DFT results

gas-phase reaction TeMeBr → TeMe + Br by a collision-limit estimate on PBE0-D3(BJ) (remark: not checked against measurements; spin-orbit coupling is treated only roughly) → log10 of the upper-bound first-order rate constant (s⁻¹) in the high-pressure limit at 200 °C -8.2, log10 of the upper-bound first-order rate constant (s⁻¹) in the high-pressure limit at 300 °C -4.1, log10 of the upper-bound first-order rate constant (s⁻¹) in the high-pressure limit at 400 °C -1.2
the gas-phase reaction WCl(OiPr)5 → W(OiPr)5 + Cl by a collision-limit estimate on PBE0-D3(BJ) (remark: not checked against measurements) → log10 of the upper-bound first-order rate constant (s⁻¹) in the high-pressure limit at 200 °C -20.4, log10 of the upper-bound first-order rate constant (s⁻¹) in the high-pressure limit at 300 °C -13.7, log10 of the upper-bound first-order rate constant (s⁻¹) in the high-pressure limit at 400 °C -9.1
gas-phase reaction AlCl(NH2)2 → AlCl(NH2) + NH2 by a collision-limit estimate on PBE0-D3(BJ) (remark: not checked against measurements) → log10 of the upper-bound first-order rate constant (s⁻¹) in the high-pressure limit at 200 °C -28.7, log10 of the upper-bound first-order rate constant (s⁻¹) in the high-pressure limit at 300 °C -20.5, log10 of the upper-bound first-order rate constant (s⁻¹) in the high-pressure limit at 400 °C -14.8
gas-phase reaction Fe(tfac)2 → Fe(tfac) + tfac, tfac: trifluoroacetylacetonato by a collision-limit estimate on r2SCAN-D4//PBE0-D3(BJ) (remark: not checked against measurements; a ground state's spin is unsure) → log10 of the upper-bound first-order rate constant (s⁻¹) in the high-pressure limit at 200 °C -35.3, log10 of the upper-bound first-order rate constant (s⁻¹) in the high-pressure limit at 300 °C -25.5, log10 of the upper-bound first-order rate constant (s⁻¹) in the high-pressure limit at 400 °C -18.6
gas-phase reaction ZrF(OMe)3 → Zr(OMe)3 + F by a collision-limit estimate on ωB97M(2)//PBE0-D3(BJ) (remark: not checked against measurements) → log10 of the upper-bound first-order rate constant (s⁻¹) in the high-pressure limit at 200 °C -52.9, log10 of the upper-bound first-order rate constant (s⁻¹) in the high-pressure limit at 300 °C -40.5, log10 of the upper-bound first-order rate constant (s⁻¹) in the high-pressure limit at 400 °C -31.8
gas-phase reaction GeMe2F2 → GeMeF2 + Me by a collision-limit estimate on ωB97M(2)//PBE0-D3(BJ) (remark: not checked against measurements) → log10 of the upper-bound first-order rate constant (s⁻¹) in the high-pressure limit at 200 °C -19.9, log10 of the upper-bound first-order rate constant (s⁻¹) in the high-pressure limit at 300 °C -13.2, log10 of the upper-bound first-order rate constant (s⁻¹) in the high-pressure limit at 400 °C -8.4
the gas-phase reaction AsCl2(OH) → AsCl2 + OH by a collision-limit estimate on PBE0-D3(BJ) (remark: not checked against measurements) → log10 of the upper-bound first-order rate constant (s⁻¹) in the high-pressure limit at 200 °C -20.1, log10 of the upper-bound first-order rate constant (s⁻¹) in the high-pressure limit at 300 °C -13.5, log10 of the upper-bound first-order rate constant (s⁻¹) in the high-pressure limit at 400 °C -8.9
gas-phase reaction In(CH2Ph)Cl2 → InCl2 + CH2Ph by a collision-limit estimate on PBE0-D3(BJ) (remark: not checked against measurements) → log10 of the upper-bound first-order rate constant (s⁻¹) in the high-pressure limit at 200 °C -2.8, log10 of the upper-bound first-order rate constant (s⁻¹) in the high-pressure limit at 300 °C 1.1, log10 of the upper-bound first-order rate constant (s⁻¹) in the high-pressure limit at 400 °C 3.8
gas-phase reaction [Cu(NMe2)]2 → 2 Cu(NMe2) by a collision-limit estimate on ωB97M-V//PBE0-D3(BJ) (remark: not checked against measurements) → log10 of the upper-bound first-order rate constant (s⁻¹) in the high-pressure limit at 200 °C -7.4, log10 of the upper-bound first-order rate constant (s⁻¹) in the high-pressure limit at 300 °C -2.7, log10 of the upper-bound first-order rate constant (s⁻¹) in the high-pressure limit at 400 °C 0.6
the gas-phase reaction LaCp2(NHMe) → LaCp2 + NHMe by a collision-limit estimate on ωB97M(2)//PBE0-D3(BJ) (remark: not checked against measurements) → log10 of the upper-bound first-order rate constant (s⁻¹) in the high-pressure limit at 200 °C -22.1, log10 of the upper-bound first-order rate constant (s⁻¹) in the high-pressure limit at 300 °C -15.1, log10 of the upper-bound first-order rate constant (s⁻¹) in the high-pressure limit at 400 °C -10.1
gas-phase reaction GaMe2(NC4H8) → GaMe2 + NC4H8, NC4H8: pyrrolidino by a collision-limit estimate on ωB97M(2)//PBE0-D3(BJ) (remark: not checked against measurements) → log10 of the upper-bound first-order rate constant (s⁻¹) in the high-pressure limit at 200 °C -18.1, log10 of the upper-bound first-order rate constant (s⁻¹) in the high-pressure limit at 300 °C -11.5, log10 of the upper-bound first-order rate constant (s⁻¹) in the high-pressure limit at 400 °C -6.9
the gas-phase reaction ZnMe(acac) → Zn(acac) + Me, acac: acetylacetonato by a collision-limit estimate on ωB97M-V//PBE0-D3(BJ) (remark: not checked against measurements) → log10 of the upper-bound first-order rate constant (s⁻¹) in the high-pressure limit at 200 °C -17.0, log10 of the upper-bound first-order rate constant (s⁻¹) in the high-pressure limit at 300 °C -10.9, log10 of the upper-bound first-order rate constant (s⁻¹) in the high-pressure limit at 400 °C -6.7